Computed values

MgSc3Pt2 [Pmc21], hafnium incorporated on the scandium sublattice (site 1 of 3), 1/12 substitution by r2SCAN => substitution energy E_sub 0.38 eV
CaIrPtSi2 [P4/nmm], (100) surface, 4.1 Å film by HSE06 (remark: doubtful: it includes the strain energy of another functional's geometry) => surface energy γ 1.55 J/m²
Ta3TiCu6Ga2 [Cm] by vdW-DF-C09 (remark: doubtful: it includes the strain energy of another functional's geometry) => formation energy 0.03 eV atom⁻¹
SnSTe [I41md] by HSE06 => D(E) averaged from about 0.4 eV below to about 0.4 eV above EF 0.237 states/eV per atom
Mg3PtAu2 [P4/mmm] by LDA => D(E) averaged from about 0.2 eV below to about 0.2 eV above EF 0.320 states/eV per atom
TmAg2In [Fm-3m], (110) surface, 9.7 Å film by PBEsol (remark: doubtful) => magnetization M 0.33 Bohr magnetons per atom
(100) Ba2PdPH surface [P21/m], 13.0 Å thick film by HSE06 => electron affinity 1.15 eV
Ac2Cd2AsPO2 [Imma] by rSCAN (remark: doubtful: it includes the strain energy of another functional's geometry) => formation energy -2.02 eV atom⁻¹
NbNiGe [Pnma] by r2SCAN+rVV10 => formation energy -0.55 eV atom⁻¹
AuCu3In [Imma] by PBEsol => atomic volume 14.4 Å3/atom
CaTiIr2Ge [I-4m2], neutral Ti vacancy, 25-atom cell, from the pure elements by optB88-vdW (remark: doubtful: it includes the strain energy of another functional's geometry) => E_f 2.40 eV
Sr2Cu [I4/mcm] by r2SCAN+SOC => D(E) averaged from about 0.2 eV below to about 0.2 eV above EF 0.785 states/eV per atom
(110) CaMgAu2 surface [P4/mmm], 12.1 Å thick film by PET-OMAD-S (machine-learned potential) => surface energy γ 0.66 J/m²
Sr2TaNbO6 [P4/mmm], neutral tantalum monovacancy, pure-element reservoirs, 40-atom supercell by PET-OMat-S (machine-learned potential) => E_f 1.23 eV
In4Ga2PAs5 [Pm], neutral As vacancy (site 3 of 5), 24-atom cell by MN15 (remark: doubtful) => total magnetization of the cell 0.000 Bohr magnetons, maximum local spin moment 0.000 Bohr magnetons
Ag2ZnAlF7 weberite, mercury incorporated on the silver sublattice (8-fold site), 1/8 substitution by vdW-DF-C09 (remark: doubtful: it includes the strain energy of another functional's geometry) => substitution energy E_sub 0.39 eV
BaSrGeSe4 [P21/m] by HSE06 => theoretical largest Eg near the Fermi energy 2.510 eV, theoretical occupied-unoccupied gap 2.510 eV
TaW3Mo8 [Immm] by r2SCAN+SOC => formation energy -0.05 eV atom⁻¹
ZnBi2MnO6 [R3] by GW (G0W0@r2SCAN) => theoretical largest Eg near the Fermi energy 2.443 eV, theoretical occupied-unoccupied gap 2.443 eV
(111) Ca2RuH6 surface [Fm-3m], 16.4 Å thick film by HSE12s => electron affinity 0.84 eV
(010) Au2Ag3 surface [Immm], 8.2 Å thick film by PBEsol => theoretical electronic band gap 0.00 eV
(100) LaScTiIr2 surface [I-4m2], 4.3 Å thick film by vdW-DF (remark: doubtful: it includes the strain energy of another functional's geometry) => surface energy γ 1.46 J/m²
TaSiC2 [Cm], germanium incorporated on the silicon sublattice (site 1 of 2), 1/12 substitution by HISS => D(E) averaged from about 0.4 eV below to about 0.4 eV above EF 0.239 states/eV per atom
(010) Cs2TlAs surface [P21/m], 7.5 Å thick film by HSE06 => theoretical direct band gap 0.964 eV
TaNi2Al5 [I4/mmm] by r2SCAN+rVV10 => formation energy -0.49 eV atom⁻¹
BaMg6Sn2 [P4/mmm], aluminum incorporated on the magnesium sublattice (14-fold site), 1/24 substitution by r2SCAN => lattice parameter along the a axis 4.745 Å, cell parameter along the c axis 10.56 Å, average distance from the dopant site to its 14 nearest neighbors 3.271 Å, volumetric strain based on volume per atom -0.705 %
(10-10) SrPt2Ge surface [P63/mmc], 7.5 Å thick film by r2SCAN+SOC (remark: doubtful) => D(E) averaged from about 0.2 eV below to about 0.2 eV above EF 0.517 states/eV per atom
BiSF, sheet by MS0 (remark: doubtful) => electron affinity 4.98 eV
NbPt6Ga [P4/mmm] by MS-B86bl => D(E) averaged from about 0.4 eV below to about 0.4 eV above EF 0.440 states/eV per atom
MoNbAs3 [C2/m], phosphorus incorporated on the arsenic sublattice (next to 3 Mo and 1 Nb), 1/18 substitution by r2SCAN => D(E) averaged from about 0.4 eV below to about 0.4 eV above EF 0.438 states/eV per atom
BaMo6Te6 [P-6], tin incorporated on the molybdenum sublattice (site 1 of 2), 1/12 substitution by HSE06 => theoretical largest Eg near the Fermi energy 0.516 eV, theoretical occupied-unoccupied gap 0.516 eV
Hf3Ru3Ge2Si [P-62m] by PBEsol => atomic volume 15.6 Å3/atom